formula & symmetry & case & method & remark & surface energy [J/m2] \\
\hline
YPaOs & Pnma, #62 & (201) face & DFT-r2SCAN & - & 1.45 \\
YCoC2 & Amm2 & (111) surface, no spin & DFT-r2SCAN & - & 1.65 \\
LiH & F-43m, #216 & (110) face & r²SCAN+rVV10 & - & 0.57 \\
CrTiNb8O7 & P4/mmm, #123 & (001) face, no spin & DFT-PBEsol & - & 1.29 \\
Sc2S3 & Fddd, #70 & (013) face & DFT-r2SCAN & - & 0.56 \\
NbTc2 & I4/mmm & (105) surface & DFT-r2SCAN & - & 2.73 \\
Ni6PtGa & P4/mmm, #123 & (113) face & DFT-PBEsol & - & 2.08 \\
Fe6NiIr3 & R3m, #160 & (10-11) face & DFT-r2SCAN & - & 2.44 \\
GeS2 & P3121 & (10-11) surface & DFT-r2SCAN & - & 0.29 \\
Mn3FeTiN4 & Cmm2, #35 & (010) face & DFT-r2SCAN & - & 0.97 \\
Fe9BeAl17 & I4mm, #107 & (101) face & DFT-r2SCAN & - & 1.68 \\
BaFe2S4 & Cccm, #66 & (021) face & DFT-r2SCAN & may be polar & 0.51 \\
O1-NiO2 & P-3m1, #164 & (0001) face, no spin & r²SCAN+rVV10 & - & 0.20 \\
Co2Mn3SiO10(OH)2 & Pm, #6 & (010) face & r²SCAN+rVV10 & - & 2.40 \\
YMn2AlGe & I4mm & (105) surface & DFT-r2SCAN & - & 1.38 \\
CoBe3O & P-4m2, #115 & (001) face, no spin & DFT-PBEsol & - & 1.85 \\